According to DFT-LDA, Zr2CdAl (P4/mmm) (with the lattice vectors of Zr2ZnAl) has an electronic DOS in a window of about ±0.2 eV centered on the Fermi energy of 0.775 states/eV per atom and an avg. Fermi velocity v_F of 3.635 10⁵ m/s.
At the SCAN+rVV10 level, Cr3Al4 (I4/mmm) (biaxial ε_∥ = -0.8%, (001) plane) shows an electronic DOS in a window of about ±0.2 eV centered on the Fermi energy of 0.330 states/eV per atom, an electron spin polarization in an energy window around E_F of -21.62 % and a largest local magnetic moment (spin contribution) of 2.199 μB.
At the r2SCAN+rVV10 level, InBN2 (P-6m2) (on the lattice of GaBN2) shows an electronic DOS in a window of about ±0.2 eV centered on the Fermi energy of 0.189 states/eV per atom and an avg. Fermi velocity v_F of 4.016 10⁵ m/s.
At the vdW-DF2 level, Ba2RuZnO6 (Fm-3m) (remark: not the ground state) shows an electronic DOS in a window of about ±0.2 eV centered on the Fermi energy of 0.512 states/eV per atom, an electron spin polarization in an energy window around E_F of 94.34 % and a largest local magnetic moment (spin contribution) of 1.167 μB.
According to TM, Au2Al (C2/c) has an electronic DOS in a window of about ±0.2 eV centered on the Fermi energy of 0.259 states/eV per atom.
According to DFT (PBEsol), Gd2Sc2O (P4/mmm) (at a pressure of 8 GPa) has an electronic DOS in a window of about ±0.2 eV centered on the Fermi energy of 0.883 states/eV per atom, an electron spin polarization in an energy window around E_F of -12.01 % and a largest local magnetic moment (spin contribution) of 6.827 μB.
According to DFT (PBEsol), CaAuSb (P63mc) (+1.6% biaxial strain in the (10-10) plane) (remark: doubtful: the average over energy may be far from the value at the Fermi level itself, and can even change the other way) has an electronic DOS in a window of about ±0.2 eV centered on the Fermi energy of 0.056 states/eV per atom.
According to DFT (PBEsol), LiCuAg3Zn4 (Imm2) (+1.5% biaxial strain in the (010) plane, other dimensions held) has an electronic DOS in a window of about ±0.2 eV centered on the Fermi energy of 0.274 states/eV per atom, an elastic strain energy of 4.412 meV per atom and an average in-plane stress (tensile positive) of 3.152 GPa.
According to DFT (r2SCAN), Hf4NbC4 (I4/m) has an electronic DOS in a window of about ±0.2 eV centered on the Fermi energy of 0.415 states/eV per atom.
At the AM05 level, ScInSi2 (P-3m1) (with the lattice vectors of ScAlSi2) shows an electronic DOS in a window of about ±0.2 eV centered on the Fermi energy of 0.283 states/eV per atom.
At the DFT (PBEsol) level, Sc3S2 (R-3m) (-4.5% biaxial strain in the (10-10) plane) shows an electronic DOS in a window of about ±0.2 eV centered on the Fermi energy of 0.832 states/eV per atom, an elastic strain energy of 40.95 meV per atom and an average in-plane stress (tensile positive) of -7.539 GPa.
At the DFT-LDA level, Ru6PtNi2 (P-3m1) (at a pressure of 3 GPa) shows an electronic DOS in a window of about ±0.2 eV centered on the Fermi energy of 1.270 states/eV per atom.